Crystal & Symmetry & Method & Result \\
\hline
rhombohedral Li$_4$YPu$_3$S$_8$ & R-3m, No. 166 & r²SCAN & effective hole mass parallel to the ab plane 27 m_0 \\
orthorhombic Np$_{2}$ScNaO$_{8}$ & Cmmm & r²SCAN & hole effective mass along the a axis 12 m_0 \\
triclinic triarsenic acid (H$_5$As$_3$O$_{10}$) & P-1, No. 2 & r2SCAN+rVV10 & valence-band hole effective mass at an angle of 10° to a 4.6 m_0; hole mass m$_h$ at 7 degrees from [01−1] 14 m_0; hole mass m$_h$ at 19 degrees from [111] 28 m_0 \\
hexagonal tungsten trioxide (WO$_3$) & P6$_3$cm, No. 185 & r²SCAN & effective hole mass parallel to the ab plane 3.0 m_0; effective mass of holes in the c direction 1.2 m_0 \\